compound & case & theory & remark & mean F-Al ICOHP for added F bonded to 2 Al [eV] & average covalent bond order ICOBI between F and Al for newly added F bonded to 2 Al \\
\hline
hydroxylated α-Al2O3(1-102), with 4.1 terminal OH and 4.1 bridging OH per nm², after replacing 8.2 OH per nm² by F & lateral cell area of 1.22 nm² & r2SCAN+rVV10 & a rebuilt layer, which a real surface needn't reach; from a provisional projection; the starting surface has a lower form & -5.10 & 0.37 \\